Calculated properties

[harmonic transition-state theory on RPBE//rev-vdW-DF2] reaction Ru(C2H5)Cp(CO)* → Ru(C2H5)(CO)* + (Cp)* on Ru(0001) (remark: DFT didn't follow the whole path): decadic logarithm of the forward rate coefficient in s⁻¹ at 200 °C = 6.7, decadic logarithm of the forward rate coefficient in s⁻¹ at 300 °C = 7.9, decadic logarithm of the forward rate coefficient in s⁻¹ at 400 °C = 8.8, log10 of the backward rate constant in site⁻¹ s⁻¹ at 300 °C and unit coverages = 0.8